DFT results

Within HSE06, a (100) film of Pd4Au4Ag (thickness ≈ 8 Å, indices referred to the ordered cell, Li substituted for the outermost Au) is found to have a work function of 3.60 eV.